Computed values

With r2SCAN+rVV10, we obtain for the reaction Al(OiPr)* + 2 F* → Al vacancy + AlF2(OiPr)(g) at a top Al atom (originally bonded to 6 F) on α-AlF3(01-12) at its sixfold site (1.92 nm² cell) (remark: not checked against measurements) a desorption energy of the etch product of 6.32 eV.

Calculations on the band of the antisymmetric deformation of CH3 bonded to Si (6 modes per cell) at the reacting site after the step O-H* + SiMe3(NMe2) → O-SiMe3* + HNMe2 on Si0.5Ge0.5(100) with OH at each dimer's Si site and H at its Ge site, arranged on alternate sides of the dimer row (simulation cell of 1.2 nm²) with r2SCAN+rVV10 (remark: not checked against measurements; one random arrangement of the alloy; the product may have lower forms) yield an infrared intensity (per cell, field normal to the surface) of 11 km/mol.

Calculations on a vanadium-on-Ga substitution in ordered Ga0.5Al0.5Sb (P-4m2) (alloy with ordered site occupancies) with DD-RSH-CAM (remark: this method missed its lab check on levels) yield a zero phonon line (electron capture at charge 0) of 0.66 eV, a relaxation energy (electron capture at charge 0) of 0.17 eV, a mean phonon energy (electron capture at charge 0) of 20 meV, a lower bound on the Huang Rhys factor (electron capture at charge 0) of 8.4, a classical barrier to nonradiative capture (electron capture at charge 0) of 0.36 eV and an emission peak if radiative (electron capture at charge 0) of 0.49 eV.

Calculations on an O atom (bonded to 3 In and 1 Zn; 2.70 Å from the defect) at an O vacancy holding one H (charge +1; as H on metal; the missing O was bonded to 3 In; nearest metals In at 2.1 Å, In at 2.2 Å, In at 2.2 Å, In at 3.0 Å and In at 3.5 Å) in amorphous indium gallium zinc oxide with an atomic ratio of In:Ga:Zn = 4:1:1 with r2SCAN meta-GGA (remark: not checked against measurements; a learned potential made the glass; without the cell's charged background, about 0.2 eV higher per unit of positive charge; with the core hole its sign may differ) yield an initial-state O 1s binding-energy shift (relative to its element's mean in the defect-free film) of 0.77 eV and an initial-state O 1s binding-energy shift (relative to the same atom without the defect) of 0.37 eV.

Calculations on CO adsorbed on the clean m-ZrO2(001) surface (coverage 0.93 × 10¹⁴ cm⁻², molecular state) with r2SCAN+rVV10 (remark: the surface is metastable, as it has a lower form; a bond of the surface opens) yield an adsorption energy (negative if bound) of -1.37 eV.

With r2SCAN meta-GGA, we obtain for an O atom (bonded to 4 In; 3.80 Å from the defect) at an O vacancy (charge 0; the missing O was bonded to 2 In and 1 Ga; nearest metals Ga at 1.6 Å, In at 1.9 Å, In at 2.6 Å, Ga at 3.1 Å and In at 3.6 Å) in amorphous In-Ga oxide (In:Ga = 2:1) (remark: not checked against measurements; a learned potential made the glass; with the core hole its sign may differ) an initial-state O 1s binding-energy shift (relative to its element's mean in the defect-free film) of -0.52 eV and an initial-state O 1s binding-energy shift (relative to the same atom without the defect) of 0.04 eV.

Calculations on a Zn atom (bonded to 4 O; 2.29 Å from the defect) at interstitial H (charge -1; as a hydroxyl; nearest metals Zn at 2.3 Å, Zn at 2.3 Å, Zn at 2.4 Å, Zn at 2.6 Å and Zn at 2.9 Å) in amorphous Ga-Zn oxide (Ga:Zn = 1:5) with r2SCAN meta-GGA (remark: not checked against measurements; a learned potential made the glass; it may ionize in a larger cell; metals trap two of the electrons, and in HSE06 such forms are almost never as stable as charge +1; includes a lasting rearrangement of the glass; without the cell's charged background, about 0.2 eV higher per unit of positive charge; with the core hole its sign may differ) yield an initial-state Zn 1s binding-energy shift (relative to its element's mean in the defect-free film) of -0.19 eV and an initial-state Zn 1s binding-energy shift (relative to the same atom without the defect) of 0.14 eV.

Calculations on a ferroelectric Pca2_1 Hf0.5Zr0.5O2(001) film sandwiched between O-terminated RuO2(100) electrodes under short-circuit conditions (8 cation planes thick, ordered alloy, rutile RuO2 strained to fit the film, abrupt single-domain model, polarization counted from cubic fluorite, with 1/2 O added and 1/2 H added for each outermost cation at its top interface, polarized toward the top interface, planes counted from the interface that the polarization points away from) with r2SCAN+rVV10 (remark: not checked against measurements) yield an out-of-plane polar cation-anion offset in cation plane 8 of 0.35 Å.

With r2SCAN-D4/SMD//B3LYP-D4, we obtain for Si-Si bond oxidation by peracetic acid in water (Si cluster model SiF3-Si(OH)3) (stepwise oxidative pathway, 1 M etchant, 3 added explicit waters) (remark: this method missed its lab check) a Gibbs energy barrier at 25 °C (largest rise from the reactants or any minimum reached first) of 13.8 kJ/mol and a log10 of the Eyring rate per bond in s⁻¹ (25 °C, 1 mol/L of etchant) of 10.4.

Calculations on gaseous Si(nBu)Cl3 (name: butyltrichlorosilane) with binary-encounter-Bethe (BEB) theory on G0W0 levels//ωB97X-D3(BJ) (remark: not checked against measurements) yield a total electron-impact ionization cross section at 12 eV of 0.115 Å², a total electron-impact ionization cross section at 15 eV of 2.61 Å², a total electron-impact ionization cross section at 20 eV of 8.43 Å², a total electron-impact ionization cross section at 30 eV of 16.6 Å², a total electron-impact ionization cross section at 50 eV of 23.1 Å² and a total electron-impact ionization cross section at 70 eV of 24.2 Å².

With r2SCAN meta-GGA, we obtain for zinc(II) oxide (P6_3mc) (wurtzite phase, tensile loading in the [2-1-10] direction under 4 GPa constant confining pressure, remaining stresses relaxed, stress and strain measured from the hydrostatically compressed state) a transverse strain (perpendicular to the load and to [0001], at 15% tensile strain) of -9.1 %, a transverse strain (perpendicular to the load and to [0001], at 15.4% tensile strain) of -9.4 %, a transverse strain (perpendicular to the load and to [0001], at 15.8% tensile strain) of -9.8 % and a transverse strain (perpendicular to the load and to [0001], at 17.5% tensile strain) of -11.1 %.

With r2SCAN meta-GGA, we obtain for a Sn_In-V_As pair in CuAu-I ordered In0.5Ga0.5As (q = 0, mostly random alloy modeled by alternating In/Ga (001) layers) (remark: such values missed their lab check; one k-point can split like atoms by about 0.3 eV) an initial-state As 3d binding-energy shift from the perfect crystal (one atom 3.2 Å from the defect's centre) of 0.17 eV, an initial-state As 3d binding-energy shift from the perfect crystal (one atom 3.4 Å from the defect's centre) of 0.05 eV, an initial-state As 3d binding-energy shift from the perfect crystal (one atom 3.5 Å from the defect's centre) of -0.02 eV, an initial-state As 3d binding-energy shift from the perfect crystal (one atom 4.0 Å from the defect's centre, the lower in value of 2 sorts there) of -0.05 eV, an initial-state As 3d binding-energy shift from the perfect crystal (one atom 4.0 Å from the defect's centre, the higher in value of 2 sorts there) of 0.07 eV and an initial-state As 3d binding-energy shift from the perfect crystal (one atom 4.2 Å from the defect's centre) of 0.23 eV.

With rev-vdW-DF2, we obtain for the reaction TaH3(NH3)Cp2* → TaH2(NH3)Cp2* + H* on N-terminated ε-TaN(10-11) (remark: this method puts whole depositions too far uphill; an adsorbate's ring lies on the surface, and has nearly left its metal) a reaction energy (each species adsorbed separately) of -1.45 eV.

With HSE06-D3(BJ) on r2SCAN+rVV10 geometries, we obtain for one C atom on free-standing monolayer 1H-WSe2 with two Se vacancies, one in each face and as close as they can be (remark: barely checked against measurements) a binding energy (at its deepest site, against the free atom, positive if bound) of 8.54 eV.

With TASK, we obtain for interstitial H near the interface of Al2O3 on cation-terminated In0.5Ga0.5As(001) (0.6 Å into the amorphous Al2O3 from interface 1, the upper cation-terminated (001) face of In0.5Ga0.5As against Al2O3, bonded to 1 O at charge +1, bonded to 1 O at charge -1) (remark: one site in one model; shallow levels aren't counted) a stable charge across the gap of In0.5Ga0.5As of 1 e.

Calculations on an O atom (bonded to 2 In and 1 Ga; 3.02 Å from the defect) at an O vacancy holding one H (charge +1; as H on metal; the missing O was bonded to 3 Ga; nearest metals Ga at 1.9 Å, Ga at 1.9 Å, Ga at 2.6 Å, In at 3.2 Å and Ga at 3.3 Å) in amorphous In-Ga mixed oxide with a molar In-to-Ga ratio of 1:2 with r2SCAN meta-GGA (remark: not checked against measurements; a learned potential made the glass; without the cell's charged background, about 0.2 eV higher per unit of positive charge; with the core hole its sign may differ) yield an initial-state O 1s binding-energy shift (relative to its element's mean in the defect-free film) of -0.37 eV and an initial-state O 1s binding-energy shift (relative to the same atom without the defect) of 0.22 eV.

Calculations on a Zn atom (bonded to 4 O; 2.85 Å from the defect) at interstitial H (charge -1; as a hydroxyl; nearest metals Ga at 2.5 Å, Zn at 2.6 Å, Zn at 2.6 Å, Zn at 2.9 Å and Ga at 2.9 Å) in amorphous indium gallium zinc oxide with an atomic ratio of In:Ga:Zn = 1:1:4 with r2SCAN meta-GGA (remark: such values missed their lab check; a learned potential made the glass; it may ionize in a larger cell; metals trap two of the electrons, and in HSE06 such forms are almost never as stable as charge +1) yield a quadrupole coupling C_Q of ⁶⁷Zn of -10.1 MHz and a field-gradient asymmetry η of 0.76.

Calculations on Pd substituting for Ti in amorphous Ti42C17N41 (averaged over sites) with RPBE on r2SCAN geometries (remark: not checked against measurements; a learned potential made the glass; some hops end in hardly any well; some hops differ from the host atom's; only 1 site gave a value; sites were chosen for an easy hop of the host's atom) yield an activation energy of the vacancy hop relative to Ti's own (barrier difference less binding) of -0.56 eV.

With r2SCAN+rVV10, we obtain for t-ZrO2:Sc (P42/nmc) with 12.5% Sc on the cation sublattice and 3.12% charge-compensating V_O on the O sublattice (lattice-matched to the polar phase's (111) plane under 0% biaxial strain, own minimum-energy orientation, cation disorder from a single Zr28Sc4O62 SQS) a density of 5.806 g/cm³ and an effective polar phonon frequency of 227 cm-1.

Calculations on the aqueous-phase oxidation of Si(OH)3-SiH2SiH3 (a model cluster for silicon) by HO2⁻ at the Si-Si bond (stepwise oxidative pathway, 1 M etchant, 3 added explicit waters) with ωB97M-V/SMD//B3LYP-D4 (remark: this method missed its lab check; the change with temperature is unreliable) yield a Gibbs energy barrier at 80 °C (largest rise from the reactants or any minimum reached first) of 39.6 kJ/mol and a log10 of the Eyring rate per bond in s⁻¹ (80 °C, 1 mol/L of etchant) of 7.0.

Calculations on one NO molecule in amorphous SiBCN with 8% H (modelled as Si28B24N54C8H10) with transition-state theory on PBE0-D3(BJ) on r2SCAN+rVV10 geometries (remark: not checked against measurements; the glass is a bond-switching model; the search can miss sites where the gas takes an electron or reacts; may hold only below about 10^4 Pa; for the intact gas, which may also react with the glass; may be too low, as a cell with no path isn't counted; uncertain by an order of magnitude or more; a real film may be far more permeable; in some cells what the saddle joins is unconfirmed, or the barrier is only a lower bound for its path, or the top is approximate, as no saddle converged) yield a log10 of the permeability in mol/(m s Pa) (dilute gas, 25 °C, median over 4 cells) of -31.0.

With r2SCAN on HSE06 geometries, we obtain for a Mg_Si-S_O pair in alpha-quartz silicon dioxide (charge -1, spin 1/2, about C1 symmetry, nucleus: Si with 3 O at 1.61 Å and 1 S at 2.08 Å, 2.08 Å from the atom with the most spin) (remark: the isotropic part lacks core polarization) an isotropic ²⁹Si hyperfine coupling a of 27.8 MHz and an axial ²⁹Si hyperfine coupling b (A∥ = a + 2b) of -1.44 MHz.

Calculations on a Ga atom (with a share of the trapped electrons; neighbours O at 1.89, 1.89 and 1.93 Å; nearest metal Ga at 2.45 Å; 4.5 Å from the defect) at interstitial H (charge -1; as a hydroxyl; nearest metals Zn at 2.5 Å, In at 2.6 Å, In at 2.6 Å, Ga at 2.6 Å and In at 2.9 Å) in amorphous indium gallium zinc oxide with an atomic ratio of In:Ga:Zn = 3:1:1 with r2SCAN meta-GGA (remark: a learned potential made the glass; metals trap two of the electrons, and in HSE06 such forms are almost never as stable as charge +1; includes a lasting rearrangement of the glass) yield a gain of s electrons in the atom's sphere (relative to the same atom without the defect) of 0.09.

With HSE06+D3(BJ), we obtain for V_O near the amorphous-Al2O3/SnO(001) interface (6.0 Å into the amorphous Al2O3 from interface 1, total charge 0, reaction: the O vacancy + H2 → 2 H on its cations) (remark: one path at one site in one model; not checked against measurements) a forward barrier of 0.48 eV, a reverse barrier of 2.01 eV and a reaction energy (final less initial state) of -1.52 eV.